- W$_2$CrS$_4$Se$_2$ in P3m1: LDA computed energy gap 0.55 eV
- CsYRuH$_6$ in F$\bar{4}$3m: HSE06 computed energy gap 3.02 eV
- Sc$_3$SnO in Pm$\bar{3}$m, at the lattice parameters of La$_3$SnO: HSE06 computed energy gap 0.00 eV
- hexagonal perovskite Ba$_5$Ta$_4$O$_{15}$, +0.8% [1$\bar{1}$00] uniaxial strain: HSE06 computed energy gap 4.63 eV; vs lab value: unstrained Ba5Ta4O15 (hexagonal layered perovskite, P-3m1): optical gap = 3.97 eV (powder, 298 K, UV-vis diffuse reflectance)
- Rb2NaAlCl6 in Fm-3m, No. 225: LDA computed energy gap 4.23 eV
- Al2AsBi in R3m: PBEsol+D3 computed energy gap 0.00 eV
- LaPdGe$_2$Si in I4mm, -2% isotropic strain within the (100) plane: OFR2 computed energy gap 0.00 eV
- SiSe$_2$ in I$\bar{4}$2d: LDA+SOC computed energy gap 2.21 eV; vs lab value: SiSe2 (phase not stated): band gap = 2.4 eV
- ZnSn$_4$SeTe$_4$ in I4mm: HSE06 computed energy gap 0.00 eV
- Si$_4$GeSn$_3$ in Cmm2, +1.5% isotropic strain within the (001) plane: HSE06 (remark: doubtful) computed energy gap 0.24 eV
- LaNbS$_4$ in C2/c: RS-DDH computed energy gap 1.06 eV
- CuCo$_5$ in P$\bar{6}$2m: HSE06 computed energy gap 0.00 eV
- Li$_2$TeIBr$_5$ in Cm, +2% [100] uniaxial strain: ωB97X computed energy gap 6.64 eV
- Pd$_2$PtSe$_6$ in R$\bar{3}$: rev-vdW-DF2 computed energy gap 0.00 eV
- CaZnIn in C2/m: optB88-vdW computed energy gap 0.00 eV
- Mo$_2$Ag$_2$Cu in I4mm, at 12 gigapascals: HSE12s+SOC computed energy gap 0.00 eV
- Ga$_2$AlAsSb$_2$ in Imm2: LAK computed energy gap 1.17 eV
- PbSe$_2$ in Pa$\bar{3}$: TASK computed energy gap 1.15 eV
- CaPdO$_3$ in Cmcm: PBEsol+DMFT computed energy gap 1.85 eV
- MgRuPdIn in F-43m, -2.4% biaxial strain in the (111) plane: optB88-vdW computed energy gap 0.00 eV
- In$_3$AlAs$_2$Bi$_2$ in P3m1: mTASK computed energy gap 0.00 eV
- CuAu-ordered CuInS2 in P-4m2, +1% biaxial strain in the (100) plane: HSE06 computed energy gap 1.15 eV; vs lab value: unstrained CuInS2 (chalcopyrite, I-42d): band gap = 1.5 eV (298 K)
- BaCa$_2$SeO$_6$ in R$\bar{3}$, -1% isotropic strain within the (0001) plane: HLE16 computed energy gap 2.93 eV
- SnO$_2$ in P$\bar{3}$m1: DD-r²SCANH computed energy gap 4.96 eV; vs lab value: SnO2 (P42/mnm): band gap = 3.5 eV (n-type electrode)
- SrMg$_2$CuGa in I4mm: PBEsol computed energy gap 0.00 eV
- BaBi$_2$O$_4$ in C2/m, +2.4% isotropic strain within the (100) plane: r²SCAN+D3(BJ)-ATM computed energy gap 3.08 eV
- AlGa2PSb2 in I-4m2: HSE06 computed energy gap 1.14 eV
- Ni$_3$InSnSe$_2$ in R$\bar{3}$m: HSE06 computed energy gap 0.00 eV
- MoCu$_6$Zn in P4/mmm: r²SCAN+rVV10 computed energy gap 0.00 eV
- Mg$_3$HgO$_4$ in C2/m: DD-r²SCANH computed energy gap 3.10 eV
- LaCu$_2$BiO$_2$S$_2$ in P4mm: MS-B86bl computed energy gap 0.56 eV
- Cl in P2$_1$/c, at 1.5 gigapascals: HSE06+D3 computed energy gap 4.22 eV